orthorhombic CsMg3ZnPAs2 (space group Pmm2) was studied in DFT-PBEsol (remark: without LO-TO splitting), where its top zone-centre optical mode equals 324 cm^-1.
cubic LuNi6Se8 (space group Fm-3m) was studied in DFT-r2SCAN, where its isotropic Poisson ratio (VRH) equals 0.451, its longitudinal acoustic velocity (polycrystalline average) equals 3.918 km/s, its transverse acoustic velocity v_T in polycrystalline form equals 1.167 km/s and its Debye temperature derived from elastic moduli equals 137.6 K.
monoclinic Ti2WCo3AlGe2 (space group Pm) was studied in HSE03, where its calculated VBM–CBM gap equals 0.00 eV.
Sc4InSeS2 (space group P2/m) was studied in DFT-PBEsol, where its electronic DOS in a window of about ±0.2 eV centered on the Fermi energy equals 0.498 states/eV per atom, its Voigt–Reuss–Hill shear modulus equals 42.41 GPa, its E_Hill equals 109.8 GPa, its isotropic Poisson ratio (VRH) equals 0.295, its longitudinal acoustic velocity (polycrystalline average) equals 5.558 km/s and its transverse acoustic velocity v_T in polycrystalline form equals 2.999 km/s.
Within TPSS, orthorhombic AuZn5 (space group Cmmm) is found to have an electronic DOS in a window of about ±0.2 eV centered on the Fermi energy of 0.278 states/eV per atom.
Within M06, tetragonal Ca2Sr2SiGe (space group P-4m2) is found to have a calculated VBM–CBM gap of 1.72 eV.
RbZn2Br5 (space group C2) (on the lattice of RbZn2I5) was studied in DFT-HSE06, where its calculated VBM–CBM gap equals 4.69 eV.
Within MACE-MPA-0 (machine-learned potential), rhombohedral BiTl2FeO6 (space group R3) (remark: not the ground state) is found to have a softest optical mode frequency at q = 0 (negative if unstable) of 67.23 cm^-1.
beta-Al2TiO5 (space group Cmcm) (+2.4% biaxial strain in the (001) plane, other dimensions held) was studied in DFT-r2SCAN, where its harmonic mean of the directional hole effective masses equals 1.007 m₀, its E_strained − E_unstrained equals 16.93 meV atom⁻¹ and its direction-averaged in-plane stress σ_ip (positive for tension) equals 10.94 GPa.
Within DFT-r2SCAN, tetragonal BaCa3Mg4Bi4H4 (space group I4mm) is found to have a B_0 of 37 GPa.
RbK2Cu3P2 (space group R-3m) (+1.5% uniaxial strain along [11-20]) was studied in PET-OMat-S+D3(BJ) (machine-learned potential), where its E_strained − E_unstrained equals 0.547 meV atom⁻¹ and its σ (uniaxial, tension positive) equals 0.498 GPa.
monoclinic TaRuCu3Pt (space group Cc) was studied in DFT-HSE06, where its calculated VBM–CBM gap equals 0.00 eV.
Within MACE-MPA-0 (machine-learned potential), BaCaTi2O6 (space group Pmm2) (-2.4% biaxial strain in the (100) plane) is found to have a mean atomic volume of 12.3 Å³/atom.
triclinic CaMgMo2N6 (space group P1) (+2% biaxial strain parallel to (010)) was studied in SCAN, where its harmonic mean of the directional hole effective masses equals 1.023 m₀.
BaCuNiF6 (space group C2) was studied in DFT-HSE06, where its total magnetic moment per atom equals 0.33 μ_B/atom.
A 2D form of ordered In0.75Ga0.25Te (+0.75% uniaxial strain along the shortest lattice vector) was studied in DFT-r2SCAN (remark: doubtful), where its conduction band minimum below the vacuum level equals 4.04 eV.